Sn5C4O [Immm], -1.5% biaxial strain in the (001) plane by PBEsol => near-Fermi-level density of states (DOS, window half-width ≈ 0.2 eV) 0.136 states/eV per atom, E(ε) − E(0) 6.134 meV atom⁻¹, average of the two in-plane principal stresses (tension taken as positive) -4.939 GPa
AgCuBi [I4/mmm] by PBEsol => near-Fermi-level density of states (DOS, window half-width ≈ 0.2 eV) 0.420 states/eV per atom
InGaSb2 [P4/mmm] by r2SCAN => near-Fermi-level density of states (DOS, window half-width ≈ 0.2 eV) 0.540 states/eV per atom, mean Fermi speed 8.983 10⁵ m/s
Sc2Pd2Pb [P4/mbm], -3% biaxial strain in the (110) plane by r2SCAN+SOC (remark: doubtful) => near-Fermi-level density of states (DOS, window half-width ≈ 0.2 eV) 0.404 states/eV per atom
Mo2ZnC [R-3m], on the lattice of Cr2ZnC by HSE06 => near-Fermi-level density of states (DOS, window half-width ≈ 0.2 eV) 0.458 states/eV per atom, mean Fermi speed 5.374 10⁵ m/s
Ca<sub>2</sub>Pd<sub>6</sub>Ga [C2/m], uniaxially strained by -1% along [100] by r2SCAN => near-Fermi-level density of states (DOS, window half-width ≈ 0.2 eV) 0.331 states/eV per atom, E(ε) − E(0) 0.611 meV atom⁻¹, stress along the uniaxial loading direction (positive for tension) -1.103 GPa
cubic Laves phase ZrCo<sub>2</sub>, +1.5% biaxial strain in (001), no Poisson relaxation by LAK => near-Fermi-level density of states (DOS, window half-width ≈ 0.2 eV) 1.282 states/eV per atom
Ba2CuO2F2 [I4/mmm], at 2 GPa by HSE06 => near-Fermi-level density of states (DOS, window half-width ≈ 0.2 eV) 0.078 states/eV per atom
Ni<sub>3</sub>AgSb<sub>2</sub>Bi [Cm], uniaxially strained by +1.5% along [001] by MS0 => near-Fermi-level density of states (DOS, window half-width ≈ 0.2 eV) 0.436 states/eV per atom
CaNbS<sub>3</sub> [Pm-3m], fixed SrNbS<sub>3</sub> cell by r2SCAN => near-Fermi-level density of states (DOS, window half-width ≈ 0.2 eV) 0.281 states/eV per atom
RhSn2 [I4/mcm] by LAK => near-Fermi-level density of states (DOS, window half-width ≈ 0.2 eV) 0.383 states/eV per atom
FePtSe [P-3m1], fixed FeNiSe cell by SOGGA => near-Fermi-level density of states (DOS, window half-width ≈ 0.2 eV) 0.656 states/eV per atom, spin polarization around the Fermi energy -6.68 %, max. atomic spin moment m<sub>s</sub> 2.589 μ_B